Formula & Symmetry & System & Theory & Remark & ⁹¹Zr anisotropic hyperfine coupling constant b (A∥ = a + 2b) [MHz] \\
\hline
monoclinic ZrO$_{2}$ & P2$_{1}$/c & germanium–magnesium defect pair ($\mathrm{Ge_{Zr}}$–$\mathrm{Mg_{Zr}}$), charge -1, spin 1/2, about C1 symmetry, nucleus: Zr with 7 O at 2.05 to 2.31 Å, 3.64 Å from the atom with the most spin & DFT-HSE06 & this charge is never the stable one; the isotropic part lacks core polarization & -1.03 \\
HfZrO4 & Pc & F on O's site next to La on Zr's site, polar orthorhombic phase, Hf and Zr in alternate (001) planes, charge +1, spin 1/2, on the O site with 2 Hf and 1 Zr at a mean 2.11 Å, about C1 symmetry, nucleus: Zr with 7 O at 2.02 to 2.29 Å, 2.12 Å from the atom with the most spin & PBEsol on HSE06 geometries & a lower, rearranged state exists; the isotropic part lacks core polarization & -0.95 \\
α-quartz SiO2 & P3221 & Zr on Si's site next to Zr on Si's site, charge +1, spin 1/2, about C1 symmetry, nucleus: Zr with 4 O at 1.91 to 2.10 Å, part of the defect, 2.1 Å from the atom with the most spin & PBEsol on HSE06 geometries & the isotropic part lacks core polarization & -4.98 \\